Simulation summary

formula & case & functional & remark & result \\
\hline
amorphous InGaO_x (In/Ga = 1/5) & O atom (bonded to 3 Ga; 2.39 Å from the defect) at an O vacancy holding one H (charge +1; as H on metal; the missing O was bonded to 4 Ga; nearest metals Ga at 1.9 Å, Ga at 2.1 Å, Ga at 2.5 Å, Ga at 2.7 Å and Ga at 3.0 Å) & HSE06 on r²SCAN geometries & such values missed their lab check; a learned potential made the glass; the structure isn't a minimum in HSE06; includes a lasting rearrangement of the glass & ¹⁷O quadrupolar coupling constant C_Q 5.79 MHz \\
amorphous multicomponent oxide with In, Ga and Zn cations in a mole ratio of 1:2:1 & O atom (bonded to 1 In, 1 Ga and 1 Zn; 3.73 Å from the defect) at interstitial H (charge +1; as a hydroxyl; nearest metals Ga at 2.3 Å, In at 2.6 Å, Ga at 2.8 Å, Ga at 2.8 Å and Ga at 2.9 Å) & r2SCAN & such values missed their lab check; a learned potential made the glass & ¹⁷O quadrupolar coupling constant C_Q 5.44 MHz; electric-field-gradient (EFG) asymmetry η 0.03 \\
amorphous multicomponent oxide with In, Ga and Zn cations in a mole ratio of 3:1:1 & O atom (bonded to 2 In and 3 Zn; to 2 In and 2 Zn without the defect; 3.58 Å from the defect) at interstitial H (charge -1; as H on metal; nearest metals Zn at 1.7 Å, In at 1.8 Å, Zn at 2.8 Å, Ga at 3.1 Å and In at 3.2 Å) & HSE06 on r²SCAN geometries & such values missed their lab check; a learned potential made the glass; usually not the lowest form at this charge & ¹⁷O quadrupolar coupling constant C_Q 2.85 MHz \\
amorphous InGaO_x (In/Ga = 3/1) & O atom (bonded to 3 In and 1 Ga; 2.60 Å from the defect) at an O vacancy holding one H (charge -1; as H on metal; the missing O was bonded to 3 In and 1 Ga; nearest metals Ga at 1.7 Å, In at 1.9 Å, In at 2.4 Å, In at 2.5 Å and In at 3.6 Å) & LAK on r²SCAN geometries & such values missed their lab check; a learned potential made the glass; it may ionize in a larger cell; metals trap two of the electrons, and in HSE06 such forms are almost never as stable as charge +1 & ¹⁷O quadrupolar coupling constant C_Q 1.73 MHz \\
non-crystalline In2O3 & O atom (bonded to 4 In; 3.52 Å from the defect) at two interstitial H from a split H2 (charge 0; as one H on metal and a hydroxyl; the metals nearest to either H are In at 1.9 Å, In at 2.1 Å, In at 2.6 Å, In at 2.6 Å and In at 3.1 Å) & r2SCAN & such values missed their lab check; a learned potential made the glass; includes a lasting rearrangement of the glass & ¹⁷O quadrupolar coupling constant C_Q -3.14 MHz; electric-field-gradient (EFG) asymmetry η 0.13 \\
amorphous GaZnO_x (Ga/Zn = 1/1) & O atom (bonded to 3 Ga at 1.83 to 1.89 Å), defect-free, melt-quenched sample 7 & r2SCAN & such values missed their lab check; a learned potential made the glass & ¹⁷O quadrupolar coupling constant C_Q 4.98 MHz; electric-field-gradient (EFG) asymmetry η 0.34 \\
amorphous InZnO_x (In/Zn = 1/2) & O atom (bonded to 4 Zn; 3.90 Å from the defect) at interstitial H (charge -1; as H on metal; nearest metals Zn at 1.7 Å, Zn at 1.7 Å, Zn at 2.6 Å, Zn at 2.7 Å and Zn at 2.9 Å) & HSE06 on r²SCAN geometries & such values missed their lab check; a learned potential made the glass; usually not the lowest form at this charge; includes a lasting rearrangement of the glass & ¹⁷O quadrupolar coupling constant C_Q 1.11 MHz \\
amorphous multicomponent oxide with In, Ga and Zn cations in a mole ratio of 1:3:6 & O atom (bonded to 1 In and 3 Zn; 2.94 Å from the defect) at interstitial H (charge -1; as H on metal; nearest metals In at 1.8 Å, Zn at 1.9 Å, Zn at 2.5 Å, Zn at 3.0 Å and Zn at 3.0 Å) & LAK on r²SCAN geometries & such values missed their lab check; a learned potential made the glass; usually not the lowest form at this charge & ¹⁷O quadrupolar coupling constant C_Q 1.88 MHz \\
amorphous InZnO_x (In/Zn = 5/1) & O atom (bonded to 3 In and 1 Zn; 2.96 Å from the defect) at an O vacancy (charge +2; the missing O was bonded to 3 In and 1 Zn; nearest metals Zn at 1.3 Å, In at 2.3 Å, In at 2.4 Å, In at 2.9 Å and Zn at 3.2 Å) & r2SCAN & such values missed their lab check; a learned potential made the glass; includes a lasting rearrangement of the glass & ¹⁷O quadrupolar coupling constant C_Q 4.61 MHz; electric-field-gradient (EFG) asymmetry η 0.86 \\
amorphous GaZnO_x (Ga/Zn = 2/1) & O atom (bonded to 1 Ga and 2 Zn; 3.60 Å from the defect) at an O vacancy (charge +2; the missing O was bonded to 2 Ga and 1 Zn; nearest metals Zn at 2.2 Å, Ga at 2.9 Å, Ga at 3.4 Å, Ga at 3.4 Å and Zn at 3.4 Å) & LAK on r²SCAN geometries & such values missed their lab check; a learned potential made the glass; includes a lasting rearrangement of the glass; the sign means little, as η is near 1 & ¹⁷O quadrupolar coupling constant C_Q 4.55 MHz \\
amorphous multicomponent oxide with In, Ga and Zn cations in a mole ratio of 3:2:1 & O atom (bonded to 2 Ga and 1 Zn; 3.32 Å from the defect) at an O vacancy (charge +2; the missing O was bonded to 2 In, 1 Ga and 1 Zn; nearest metals Ga at 2.0 Å, In at 2.1 Å, Zn at 2.2 Å, In at 2.2 Å and In at 3.4 Å) & r2SCAN & such values missed their lab check; a learned potential made the glass & ¹⁷O quadrupolar coupling constant C_Q 5.71 MHz; electric-field-gradient (EFG) asymmetry η 0.26 \\
amorphous In-Ga-Zn oxide (In:Ga:Zn = 4:1:1) & O atom (bonded to 3 In; 2.45 Å from the defect) at an O vacancy holding one H (charge -1; as H on metal; the missing O was bonded to 3 In; nearest metals In at 1.4 Å, In at 2.2 Å, In at 2.6 Å, In at 3.6 Å and Ga at 3.8 Å) & LAK on r²SCAN geometries & such values missed their lab check; a learned potential made the glass; metals trap two of the electrons, and in HSE06 such forms are almost never as stable as charge +1; includes a lasting rearrangement of the glass & ¹⁷O quadrupolar coupling constant C_Q 3.36 MHz \\